Computed values

r2SCAN gives a substitutional N impurity at the O site next to a substitutional S impurity at the O site in quartz (SiO2) (P3221, trigonal) (charge state -1) a Bader partial charge q on one oxygen atom lying 3.4 Å from the defect center of -1.62 e, an avg. Bader charge (2 O sites, 3.8 Å from defect center) of -1.62 e, a Bader partial charge q on one oxygen atom lying 3.9 Å from the defect center of -1.62 e, a Bader partial charge q on one oxygen atom lying 4.2 Å from the defect center of -1.62 e, a Bader partial charge q on one oxygen atom lying 4.4 Å from the defect center of -1.62 e and a Bader partial charge q on one oxygen atom lying 4.6 Å from the defect center of -1.62 e.

r2SCAN gives a substitutional Ti impurity at the Hf site next to an O interstitial in monoclinic HfO2 (P21/c, monoclinic) (q = -2, 3-fold coordinated O site, host O–Hf bond lengths 2.04–2.14 Å) a Bader partial charge q on one oxygen atom lying 3.2 Å from the defect center of -1.33 e, a Bader partial charge q on one oxygen atom lying 3.7 Å from the defect center of -1.33 e, a Bader charge of one O atom 3.8 Å from the defect center (lower value of the 2 types at that distance) of -1.35 e, a Bader charge of one O atom 3.8 Å from the defect center (higher value of the 2 types at that distance) of -1.28 e, a Bader partial charge q on one oxygen atom lying 4.0 Å from the defect center of -1.28 e and a Bader charge of one O atom 4.2 Å from the defect center (lower value of the 2 types at that distance) of -1.36 e.